compound, symmetry, case, functional, result
KCaCO3F, -, "(11-20) film, about 8 Å thick", PBEsol, unit-cell edge length a 4.432 Å; unit-cell parameter b 8.777 Å; mean distance to the closest neighbouring atom 1.764 Å; thickness d from the bottommost to the topmost atom 7.188 Å
Ga4PbSi, R3m, -, LAK, density of electronic states g(E) within roughly 0.4 eV on either side of the Fermi level 0.381 states/eV per atom